Simulation summary

compound; space group; system; method; result
Ca2Sb; P4/nmm; on the lattice of Y2Sb; DFT-PBEsol; "electronic DOS in a window of about ±0.2 eV centered on the Fermi energy 1.137 states/eV per atom; isotropically averaged Drude plasma energy 1.914 eV; intraband plasma energy for polarisation parallel to the basal plane 1.966 eV; ω_p ∥ c 1.803 eV; orientation-averaged ρλ product 19.50 10⁻¹⁶ Ω m²; ρλ figure of merit for basal-plane transport 18.20 10⁻¹⁶ Ω m²"
Ga6PdCa; P4/mmm; on the lattice of CaPdAl6; DFT (LDA); electronic DOS in a window of about ±0.2 eV centered on the Fermi energy 0.297 states/eV per atom
Rh2BaGeAs; I4mm; +3% biaxial strain in the (001) plane, other dimensions held; r2SCAN+SOC; "electronic DOS in a window of about ±0.2 eV centered on the Fermi energy 0.548 states/eV per atom; energy relative to the unstrained structure 24.26 meV atom⁻¹; average in-plane stress (tensile positive) 5.322 GPa"
CdAu2Zn; P4/mmm; -; DFT-PBEsol; "electronic DOS in a window of about ±0.2 eV centered on the Fermi energy 0.238 states/eV per atom; average Fermi velocity 13.45 10⁵ m/s; isotropically averaged Drude plasma energy 8.933 eV; intraband plasma energy for polarisation parallel to the basal plane 8.924 eV; ω_p ∥ c 8.951 eV; orientation-averaged ρλ product 8.842 10⁻¹⁶ Ω m²"
InIr2Y2; Immm; +1.5% biaxial strain in the (100) plane; DFT (r2SCAN); "electronic DOS in a window of about ±0.2 eV centered on the Fermi energy 0.646 states/eV per atom; energy relative to the unstrained structure 4.680 meV atom⁻¹; average in-plane stress (tensile positive) 2.173 GPa"
PtRhAl2; Fm-3m; -; hybrid DFT (HSE06); "electronic DOS in a window of about ±0.2 eV centered on the Fermi energy 0.496 states/eV per atom; average Fermi velocity 6.630 10⁵ m/s"
SrCu2P4; I4/mmm; -; mBEEF; electronic DOS in a window of about ±0.2 eV centered on the Fermi energy 0.262 states/eV per atom
AlNi2Mg; Fm-3m; -; DFT-PBEsol; "electronic DOS in a window of about ±0.2 eV centered on the Fermi energy 0.563 states/eV per atom; average Fermi velocity 5.630 10⁵ m/s; modulus of rigidity (Hill average) 56.76 GPa; isotropic Young's modulus in the Voigt–Reuss–Hill (VRH) scheme 149.2 GPa; elastic constant C11 166.1 GPa; elastic constant C12 118.1 GPa"
IrRu2W; Ama2; -; WC; electronic DOS in a window of about ±0.2 eV centered on the Fermi energy 0.660 states/eV per atom
ZnCuNiTa; F-43m; -; r2SCAN+rVV10; "electronic DOS in a window of about ±0.2 eV centered on the Fermi energy 0.365 states/eV per atom; average Fermi velocity 3.864 10⁵ m/s"
AlZnNi3Ca; P2/m; -; BLYP; electronic DOS in a window of about ±0.2 eV centered on the Fermi energy 0.558 states/eV per atom
TiMo3C4; Cmmm; -; optB86b-vdW; electronic DOS in a window of about ±0.2 eV centered on the Fermi energy 0.516 states/eV per atom
NiAs-type SnIr; P6_3/mmc; -; r2SCAN+SOC; "electronic DOS in a window of about ±0.2 eV centered on the Fermi energy 0.414 states/eV per atom; average Fermi velocity 7.220 10⁵ m/s"
Cd3Zr; P4/mmm; -; DFT (r2SCAN); "electronic DOS in a window of about ±0.2 eV centered on the Fermi energy 0.440 states/eV per atom; average Fermi velocity 6.848 10⁵ m/s; isotropically averaged Drude plasma energy 5.468 eV; intraband plasma energy for polarisation parallel to the basal plane 5.818 eV; ω_p ∥ c 4.690 eV; orientation-averaged ρλ product 12.59 10⁻¹⁶ Ω m²"
WTiNb2C4; Pmm2; -; MS2; electronic DOS in a window of about ±0.2 eV centered on the Fermi energy 0.532 states/eV per atom
SnNiCa; P4/nmm; -; DFT (r2SCAN); electronic DOS in a window of about ±0.2 eV centered on the Fermi energy 0.701 states/eV per atom
ZrTiCo2Cu2In2; P-4m2; +0.8% biaxial strain in the (110) plane; HSE12s+SOC; "electronic DOS in a window of about ±0.2 eV centered on the Fermi energy 0.407 states/eV per atom; energy relative to the unstrained structure 1.008 meV atom⁻¹; average in-plane stress (tensile positive) 1.287 GPa"
GaGeSb; R-3m; -; DFT (r2SCAN); electronic DOS in a window of about ±0.2 eV centered on the Fermi energy 0.063 states/eV per atom
Ga2AuPt3Mg4; C2; +3% biaxial strain in the (001) plane, other dimensions held; r2SCAN+SOC; "electronic DOS in a window of about ±0.2 eV centered on the Fermi energy 0.297 states/eV per atom; energy relative to the unstrained structure 23.88 meV atom⁻¹; average in-plane stress (tensile positive) 6.618 GPa"
Nb2CN; Cmc2_1; -; DFT (r2SCAN); electronic DOS in a window of about ±0.2 eV centered on the Fermi energy 0.499 states/eV per atom
AlGa2La4; R-3m; -; BEEF-vdW; electronic DOS in a window of about ±0.2 eV centered on the Fermi energy 1.118 states/eV per atom
HfTaWMo; Pmmm; on the lattice of TiTaWMo; DFT-PBEsol; "electronic DOS in a window of about ±0.2 eV centered on the Fermi energy 1.075 states/eV per atom; average Fermi velocity 5.642 10⁵ m/s; isotropically averaged Drude plasma energy 8.839 eV; orientation-averaged ρλ product 4.545 10⁻¹⁶ Ω m²"
GaInFeMn; Pmmm; -3% biaxial strain in the (010) plane; optB88-vdW; "electronic DOS in a window of about ±0.2 eV centered on the Fermi energy 0.667 states/eV per atom; average Fermi velocity 3.736 10⁵ m/s; spin polarization P close to the Fermi level -45.05 %; maximum local spin moment 2.747 μB; energy relative to the unstrained structure 20.99 meV atom⁻¹; average in-plane stress (tensile positive) -7.975 GPa"
Ir7Ag; P4/mmm; -1.5% biaxial strain in the (110) plane; HSE12s+SOC; "electronic DOS in a window of about ±0.2 eV centered on the Fermi energy 0.664 states/eV per atom; energy relative to the unstrained structure 11.02 meV atom⁻¹; average in-plane stress (tensile positive) -8.565 GPa"